C2H6MgO6 (P21/c); r2SCAN+rVV10; Mg RMS displacement per axis at 0 K: 0.056 Å; H RMS displacement per axis at 0 K: 0.143 Å; C RMS displacement per axis at 0 K: 0.067 Å; O RMS displacement per axis at 0 K: 0.072 Å